First-principles data

| Crystal | Case | Method | Remark | Result |
|---|---|---|---|---|
| uncovered (0001) face of ruthenium | surface Ru atom (bonded to H and 9 Ru, and to Si of the adsorbate; 0.1 Å above the adsorbate-free surface's top heavy atom) beside reacted SiHMe3 (split into C3H9Si (on Ru) and H (on Ru)), coverage = 0.99/nm2 | r²SCAN+rVV10 | other products may be lower | internuclear distance of the ruthenium-hydrogen bond 1.85 angstrom; minimum Ru–Ru bond length 2.61 angstrom; upper end of the Ru–Ru bond-length range 2.73 angstrom; d(Ru–Si_ads) 2.42 angstrom |
| bare (110) face of RuAl | surface Ru atom (bonded to H, 6 Al and 4 Ru, and to 2 Si of the adsorbate; 0.2 Å above the adsorbate-free surface's top heavy atom) beside reacted trisilylamine (split into H4NSi3 (on Al and Ru) and 5 × H (on Ru)), coverage = 1.00/nm2 | r²SCAN+rVV10 | other products may be lower | internuclear distance of the ruthenium-hydrogen bond 1.78 angstrom; smallest bond length d(Ru–Al) 2.55 angstrom; Ru-Al bond length (max) 2.75 angstrom; minimum Ru–Ru bond length 2.95 angstrom; upper end of the Ru–Ru bond-length range 3.18 angstrom; length of the shortest ruthenium–silicon bond to the adsorbate 2.43 angstrom |